First-principles data

ordered Si0.5Sn0.5 [No. 186] / GFN1-xTB (tight binding) (remark: without LO-TO splitting) / maximum zone-center phonon frequency (no LO-TO splitting) 362 1/cm
Sn2GeSSe5 [P3m1] / r2SCAN50 / calculated E_gap 2.6 eV
LiNbRhGa [No. 216] / GGA-PBEsol (remark: without LO-TO splitting) / maximum zone-center phonon frequency (no LO-TO splitting) 438 1/cm
Li2AcBSe2S2 [No. 42] / GGA-PBEsol / mean electronic dielectric constant ε∞ 6.506 / polarization-averaged long-wavelength refractive index 2.551
ordered Sr0.5Ca0.5I2 [No. 65] / evGW@r2SCAN / calculated E_gap 6.9 eV
ZrCoGe2Si2 [R3m] / r²SCAN / formation energy from the elements -0.3 eV atom⁻¹
KAgC2 [P4/mmm], -0.75% biaxial strain in the (110) plane / HISS / calculated E_gap 3.7 eV
La2Y2PSbBi2 [No. 10] / r2SCAN+D3(BJ) / volume 31 Å3/atom
Pb2HfZrO6 [No. 1] / GW (G0W0 from r2SCAN) (remark: doubtful: the cells may differ in a second way, such as a distortion that only some of them made, so their differences needn't come from the stated change) / calculated E_gap 3.3 eV
TaWZr2C4 [No. 10], at the lattice parameters of TaWV2C4 / r²SCAN / electron-phonon resistivity at 300 K 16 uOhm cm
Zr2GeSiO8 [No. 82] / N12 / formation energy from the elements -2.9 eV atom⁻¹
ordered Ga0.5Al0.5As [No. 156], under biaxial strain of +0.5% in the (0001) plane / GGA-PBEsol / volume 23 Å3/atom
K2PbSnAs2 [P3m1] / PET-OMat-S (machine-learned potential) (remark: without LO-TO splitting) / maximum zone-center phonon frequency (no LO-TO splitting) 197 1/cm
rhombohedral trinickel carbide / HSE06 / calculated E_gap 0.0 eV
ordered Al0.75In0.25Se [No. 221], ε = +1.6% along [110], all other strain components zero / PET-MAD-S 1.6 (machine-learned potential) / energy relative to the unstrained structure 1.552 meV per atom / axial stress under uniaxial loading (tensile positive) 1.503 GPa
TaNbGe2Si2 [No. 38] / r²SCAN / crystal density 8.554 g/cm^3 / mean distance to the closest neighbouring atom 2.719 Å / length of lattice vector a 4.710 Å / cell length b 4.710 Å / unit-cell edge length c 8.319 Å / mean distance between the niobium site and the 10 closest atoms 2.740 Å